Calculated properties

When Cs₃Pb₂I₂Cl₅ (I4/mmm, tetragonal) is calculated with r²SCAN+rVV10, the calculated Eg is 2.6 eV.

We ran r²SCAN, of the electrons alone, at long wavelengths on Li₃NbO₄ (P-43m, cubic) and found that its index of refraction is 1.736 and its birefringence Δn is 0.000.